Simulation summary

r2SCAN predicts that a CsCl-type RuAl bicrystal with Co-for-Al substitution at its Σ5 (310)[001] symmetric tilt boundary (solute coverage of 1.18 nm⁻²) (remark: not checked against measurements) has a segregation energy from the same sort of site in bulk RuAl (negative if bound) at the most stable site of -0.24 eV.